Calculated properties

r²SCAN+rVV10 predicts that the reaction Si-OH + CH3OH → Si-OCH3 + H2O of one molecule with one Si-OH bond in OH-containing amorphous SiO₂ (OH/Si molar ratio 1/6, cell composition Si₃₆O₇₅H₆) (at one 1.61 Å bond picked for a low transition state, with the attacked Si bonded to 4 O, and the leaving O to 1 H and 1 Si at an angle of 121° to the bond, at the transition state) (remark: the glass is a bond-switching model; the highest of 2 saddles) has a net charge on the attacked Si by Bader partitioning of 3.26 e, a QTAIM charge of the leaving O atom of -1.42 e, a Bader charge of the oxygen from the molecule of -1.33 e and a QTAIM charge of the transferred H atom of 0.66 e.
LAK with a full core hole on r²SCAN geometries predicts that an O atom (neighbours Zn at 1.87 Å (which has 4 O), Zn at 1.88 Å (4 O), Zn at 1.93 Å (4 O); 2.94 Å from the defect) at an O vacancy (charge 0; the missing O was bonded to 2 In and 1 Zn; nearest metals In at 2.0 Å, In at 2.1 Å, Zn at 2.6 Å, Zn at 2.8 Å and Zn at 3.4 Å) in amorphous In-Zn oxide (In:Zn = 1:3) (1 eV broadening, energy scale calibrated to ZnO's measured peak) (remark: such values missed their lab check; a learned potential made the glass; it may ionize in a larger cell) has an O K-edge absorption onset at a cross section of 0.25 Mb of 531.38 eV, an absorption-weighted mean photon energy ⟨E⟩ at the O K edge from 528 to 548 eV of 538.96 eV, an energy position of peak 1 of 3 in the O K-edge X-ray absorption near-edge structure of 534.0 eV, an energy of the 2nd of 3 peaks in the O K-edge XANES of 542.3 eV and a position of the 3rd of 3 oxygen K-edge X-ray absorption peaks of 546.6 eV.
r²SCAN+rVV10 gives GaN(10-10), with one OH on each top Ga and one H on each top N, after adsorbing 8.1 HCl per nm² (0.99 nm² cell) (remark: a rebuilt layer, which a real surface needn't reach; from a provisional projection) a mean ICOHP per H-N bond, added H with 1 N neighbors of -9.22 eV and an avg. H-N bond order from ICOBI, added H on 1 N of 0.82.
r²SCAN on HSE06 geometries gives a complex of a Hf substitutional on Al and a missing Al atom (Hf_Al–v_Al) in wurtzite AlN (charge 0, spin 1, about Cs symmetry, nucleus: N with 4 Al at 1.89 to 1.90 Å, 2.9 Å from the atom with the most spin, mean of 2 alike) a ¹⁴N nuclear quadrupole coupling constant of 0.05 MHz and an atomic spin population (Voronoi partitioning) of 0.042 electrons.
rev-vdW-DF2 predicts that the ZrS₂(1L)/Al₂Se₃(1L) stack (polar Al₂Se₃, α-In₂Se₃ prototype) (cells: 1×1 on 1×1, strained to fit: polar layer, polar-layer dipole: away from ZrS₂, contact side: sixfold (CN = 6)) (remark: not checked against measurements) has a valence band edge referenced to the upper vacuum level of -6.455 eV and a conduction band edge Ec relative to the vacuum level on the upper side of -5.517 eV.
PW6B95-D3(BJ)//ωB97X-D3(BJ) gives the gas-phase oxygen transfer Ir(EtCp)(CO) + N2O → IrO(EtCp)(CO) + N2 (remark: the same calculation in ωB97M-V missed its lab check on transition metals' reaction enthalpies; strong spin-orbit coupling is left out) a heat of reaction ΔH at 298 K of -231.6 kJ mol⁻¹.
r²SCAN+rVV10 on rescaled rev-vdW-DF2 geometries gives nitrogen outdiffusion at the platinum (111) surface (N coverage 10.6 nm⁻² (5 per cell), least strongly bound atom, lowest-energy site at depth 2.15–4.3 Å → lowest-energy subsurface site at depth ≤ 2.15 Å, others stay on the surface) (remark: not checked against measurements) a zero-point-exclusive overall barrier height of 1.94 eV.
r²SCAN-D4//ωB97X-D3(BJ) (ωB97X-V for some structures) predicts that the gas-phase reaction Ru(C2H5)Cp(CO)2 + SiH(OSiH3)3 → RuH(C2H5)(CO)2 + Si(OSiH3)3(cyclo[CHCHCHCHCH]) (second reactant: a molecular model of a hydride; surface modeled: silica) (remark: not checked against measurements) has a heat of reaction ΔH at 298 K of 145.5 kJ mol⁻¹.
DFT (r2SCAN) gives non-polar orthorhombic (Pbcn) HfO2 with Pr on 12.5% of the cation sites and compensating vacancies on 3.12% of the O sites (stress-free, one quasi-random Hf28Pr4O62 cell) (remark: not checked against measurements) a pseudocubic short-axis length of 5.034 Å, an intermediate pseudocubic lattice constant of 5.224 Å and a pseudocubic long-axis length of 5.631 Å.
HISS predicts that Lu on Hf's site next to Lu on Hf's site in monoclinic HfO2 [P21/c] (net spin 0 μB at charge 0 and 1 μB at charge -1, in a metastable form at charge -1) (remark: one charge is never the lowest (negative U); the carrier changes its orbital on the way; one vibration describes it poorly; from an extrapolated curve; such barriers missed their lab check, and real ones can be far lower) has a classical thermal barrier for electron capture from the 1D configuration-coordinate model, starting charge state 0 of 0.03 eV and a Marcus electron-capture barrier, q = 0 of 0.01 eV.
RPBE gives diffusion of the pair of substitutional S and a vacancy on Ru sites along the coincidence interface of RuAl(110) with Si-terminated 3C-SiC(111) (domain-matched at 13:20 surface unit cells, 16.1° twist, SiC carrying strains of 0.8% and -1.3%) (remark: the same calculation in r2SCAN missed its lab check; an idealized interface; the defect's lowest form includes an antisite, and might come apart; a path might leave an antisite behind) a migration barrier along the easiest direction, referenced to bulk of 1.40 eV and a migration barrier in the easiest direction minus the bulk's, plus the segregation energy of -0.07 eV.
r²SCAN molecular dynamics gives one impact of a neutral 25 eV Ar atom on clean Si(100)-p(2×2) (buckled dimers) + 13.5 F/nm² (incident along the normal, aimed at a point 0.1 Å from the highest atom, which is F, on a line that passes 0.10 Å from F 1.0 Å above the top and 1.01 Å from Si 0.2 Å below the top, slab at 0 K, depths below the host's highest atom, negative above it) (remark: one trajectory, not a mean) a potential energy gained by the system at time 1.2 fs of -0.01 eV, a potential energy gained by the system at time 7.1 fs of 0.15 eV, a potential energy gained by the system at time 13.1 fs of 2.11 eV, a potential energy gained by the system at time 19.9 fs of 9.55 eV, a potential energy gained by the system at time 36.5 fs of 5.83 eV and a potential energy gained by the system at time 61.2 fs of 7.13 eV.
harmonic transition-state theory on r²SCAN+rVV10//rev-vdW-DF2 gives the reaction Ti(CH2)(CH3)Cp2* → Ti(CH3)Cp2* + CH2* on Si-terminated TiSi(210) (axes b < c < a) (remark: the same calculation in rev-vdW-DF2 missed its lab check on barriers) a log10 kf(200 °C) in s⁻¹ of 4.6, a log10 kf(300 °C) in s⁻¹ of 6.2, a log10 kf(400 °C) in s⁻¹ of 7.2 and a log10 of the reverse rate constant in s⁻¹ at 300 °C, per site at unit coverages of 4.6.
DD-r²SCAN predicts that Re on Ga's site in β-Ga2O3 [C2/m] (on the Ga site with 6 O neighbours at a mean 2.00 Å, net spin 1 μB at charge +3 and 2 μB at charge +2) (remark: the carrier changes its orbital on the way; such barriers missed their lab check, and real ones can be far lower) has a Marcus electron-capture barrier, q = +3 of 2.01 eV.
DFT-LDA gives a bilayer of H-WSTe (S-W-Te from the bottom) in AbA CaC stacking (sites lettered from the bottom, anions in capitals) (remark: not checked against measurements; rough, as the gap is nearly or fully closed) a valence band edge referenced to the upper vacuum level of -3.397 eV and a conduction band edge Ec relative to the vacuum level on the upper side of -3.297 eV.
HSE06 on r²SCAN geometries gives an O atom (bonded to 1 Ga and 3 Zn; 3.59 Å from the defect) at an O vacancy (charge +2; the missing O was bonded to 4 Zn; nearest metals Zn at 2.0 Å, Zn at 2.2 Å, Zn at 2.6 Å, Zn at 2.9 Å and Zn at 3.3 Å) in amorphous Ga-Zn-O with Ga:Zn = 1:5 (remark: such values missed their lab check; a learned potential made the glass) a ¹⁷O quadrupolar coupling constant C_Q of 1.87 MHz.
rev-vdW-DF2 gives SiH₂I₂ adsorbed on Si-terminated CoSi₂(111) precovered with 0.7 iPr-dad per nm² (1.49 nm² cell, iPr-dad: 1,4-diisopropyl-1,4-diazabutadiene) a Bader charge on the adsorbate (net) of -0.01 e, a Δφ on adsorption of 0.03 eV and an upper end of the adsorbate's harmonic vibrational spectrum of 2175 cm⁻¹.
DFT (r2SCAN) gives an In atom (neighbours O at 2.05, 2.18, 2.18, 2.18 and 2.41 Å; nearest metal Zn at 3.18 Å; 6.72 Å from the defect) at an O vacancy holding one H (charge 0; as H on metal; the missing O was bonded to 3 In; nearest metals In at 2.1 Å, In at 2.1 Å, In at 2.2 Å, In at 3.1 Å and Zn at 3.5 Å) in amorphous In-Zn oxide (In:Zn = 5:1) (remark: not checked against measurements; a learned potential made the glass; the structure isn't a minimum in HSE06; it may ionize in a larger cell; this method's Ga and In couplings were 30 to 70% too small in two measured radicals; the isotropic part lacks core polarization; this form is never the stable one in HSE06) an isotropic hyperfine parameter a for In-115 of 164 MHz, a smallest-magnitude principal value of the ¹¹⁵In hyperfine tensor of 161 MHz, a ¹¹⁵In hyperfine coupling tensor principal component (intermediate in magnitude) of 161 MHz and a largest-magnitude principal value of the ¹¹⁵In hyperfine tensor of 168 MHz.
harmonic transition-state theory on rev-vdW-DF2 predicts that the reaction Al(C2H5)2Br* → Al(C2H5)2* + Br* on Al-terminated D023-ZrAl3(110) (remark: this method missed its lab check on barriers; a reactant or product has no intact minimum) has a log10 kf(200 °C) in s⁻¹ of 11.6, a log10 kf(300 °C) in s⁻¹ of 11.7, a log10 kf(400 °C) in s⁻¹ of 11.7 and a log10 of the reactive sticking coefficient at 300 °C of 0.0.
r²SCAN+rVV10 gives the reaction Si-CH3 + H2S → Si-SH + CH4 of one molecule with one Si-CH3 bond in amorphous organosilicate dielectric (SiCOH) containing one -CH3 group per silicon atom (simulated as Si₂₂C₂₂O₃₃H₆₆) (at one 1.84 Å bond picked as typical, with the attacked Si bonded to O at 1.63, O at 1.63, O at 1.63 and C at 1.84 Å, and the leaving C to 3 H and 1 Si at angles of 111°, 111° and 111° to the bond, in the product) (remark: the glass is a bond-switching model) a net charge on the attacked Si by Bader partitioning of 3.14 e and a Bader charge of the sulfur from the molecule of -0.70 e.
RPBE//rev-vdW-DF2 gives BH₂OC(CF₃)(CHC(CF₃)(O))(ads) → BHOC(CF₃)(CHC(CF₃)(O))(ads) + H(ads) on Ir(211) (remark: a bond is so stretched that an adsorbate may be little more than its pieces; a lower, chelated state may have been missed; the barrier may be far too high, as the path may not begin at the reactant's lowest pose) an ETS − EIS, with the adsorbed reactant as initial state of 0.86 eV.
DFT (r2SCAN) gives interstitial O near the interface of SiO2 on the polar faces of 4H-SiC (model 3) (1.0 Å into the amorphous SiO2 from interface 1, the Si face, (0001), of 4H-SiC against SiO2, bonded to 2 Si at charge 0, bonded to 2 Si at charge -2) (remark: one site in one model; a metastable level in HSE06; its rebonding leaves an atom further out short of a bond; the defect moves or rebonds away from this site; the same calculation in HSE06 missed its lab check) a thermodynamic charge-state transition energy (-1/-2) measured from the valence band top of 4H-SiC of 2.60 eV.
r²SCAN with a full core hole predicts that an O atom (of a hydroxyl; neighbours Ga at 1.96 Å (which has 5 O), Ga at 2.09 Å (5 O), In at 2.19 Å (6 O); H at 0.989 Å; 0.99 Å from the defect) at interstitial H (charge +1; as a hydroxyl; nearest metals Ga at 2.6 Å, Ga at 2.6 Å, In at 2.7 Å, Zn at 2.8 Å and Ga at 2.8 Å) in amorphous InGaZnO_x (In/Ga/Zn molar ratio 2/3/1) (remark: such values missed their lab check; a learned potential made the glass; includes a lasting rearrangement of the glass) has an O K-edge onset energy relative to that of the same atom in the defect-free cell of 2.11 eV and an O K-edge absorption centroid shift relative to the same atom without the defect of 1.34 eV.
r²SCAN+rVV10 predicts that perovskite BaZrO₃:C (1 C_Zr per 8 f.u.) (unstressed R3m structure, pseudo-cubic axes ordered a ≤ b ≤ c) (remark: not checked against measurements; its symmetry isn't settled) has a unit-cell edge length a of 4.192 Å, a unit-cell dimension b of 4.192 Å, a c-axis lattice constant of 4.192 Å, a V/f.u. of 73.68 Å³, an average cation–anion–cation bond angle between linked octahedra of 170.7 deg and a maximum absolute deviation of the lattice angles α, β, γ from 90° of 0.6 deg.
r²SCAN with HSE06 band edges gives a Sb substitutional on Ba (Sb_Ba) in rhombohedral BaTiO₃ (remark: such peaks were too low in GaN) a PL peak position for radiative electron capture by the +3 charge state of 1.90 eV.
r²SCAN+rVV10 predicts that a surface C atom (bonded to H and 3 Si; level with the adsorbate-free surface's top heavy atom) beside reacted acetylacetone (enol) (split into C5H7O2 (on C and Si) and H (on C)) on bare 4H-SiC(11-20) (surface coverage 0.93 nm⁻²) (remark: other products may be lower) has a bond distance R(C–H) of 1.09 Å, a C-Si bond length (min) of 1.81 Å and a largest bond length d(C–Si) of 1.99 Å.
RPBE gives chlorine at the [1-10] tilt Σ11 (113) symmetric coincidence-site-lattice grain boundary in FCC Au (areal solute density 1/0.71 nm⁻²) (remark: only its sign in r2SCAN was checked against measurements) a Rice-Wang strengthening energy per solute atom (positive = strengthening, negative = embrittling), solute left at its as-cleaved site of -1.91 eV.
ωB97X-D3(BJ) predicts that the transition state of the gas-phase ligand exchange HfF4 + BBr3 → HfBrF3 + BBr2F (singlet path) has an abs(ν_imag) of 159 cm⁻¹ and a sum of Hirshfeld charges on the atoms of the first reactant of -0.14 e.
HISS gives one added water molecule (whole or as two hydroxyls) in amorphous Ga-Zn oxide (Ga:Zn = 1:2) (at a site beside a void where it rests at charge 0 as two hydroxyls, with O bonded to Ga at 1.90 Å, Zn at 2.03 Å, Zn at 2.44 Å, and O bonded to Zn at 1.99 Å, Zn at 2.05 Å, Zn at 2.36 Å) (remark: a learned potential made the glass; not checked against measurements, and a related check on crystals missed; one site in one model) a relative energy of the two-OH form (intact molecule taken as zero) of -0.51 eV.
r²SCAN with half a core hole gives an O atom (neighbours Ga at 1.85 Å (which has 4 O), Zn at 1.99 Å (4 O), Zn at 2.00 Å (4 O), In at 2.44 Å (5 O); 1.94 Å from the defect) at an O vacancy (charge +2; the missing O was bonded to 1 In and 2 Zn; nearest metals Zn at 2.0 Å, In at 2.2 Å, Zn at 2.4 Å, Ga at 2.7 Å and Ga at 2.7 Å) in InGaZnO₄ (amorphous) (1 eV line broadening, absolute energy scale set by the measured peak of ZnO) (remark: not checked against measurements; a learned potential made the glass) an oxygen K-edge photoabsorption cross section at peak 1 of 3 of 1.13 Mb, a σ_peak (O K-edge, 2nd of 3 peaks) of 1.16 Mb and an O K-edge absorption cross section at the 3rd of 3 peaks of 0.77 Mb.
optB88-vdW//rev-vdW-DF2 gives the reaction HCHO* → HCO* + H* on Rh(111) precovered with 1.9 (Cp) per nm² (1.57 nm² cell) (remark: the same calculation in rev-vdW-DF2 missed its lab check on clean surfaces' barriers) an ETS − EIS, with the adsorbed reactant as initial state of 0.17 eV and a reverse barrier height, Eb,rev, from products at infinite separation on the surface of 0.62 eV.
DFT (r2SCAN) predicts that In segregant at the Ti-terminated Ir(111)/TiN(111) coincidence interface (solute coverage 1 atom per 1.02 nm², 16:13 coincidence cell, 13.9° rotation, TiN strained 0.8% and 0.8%) (remark: not checked against measurements; an idealized interface, with no sites tried inside the TiN) has a segregation energy at the most stable site, relative to a substitutional site in bulk Ir (negative = favorable segregation) of -0.41 eV.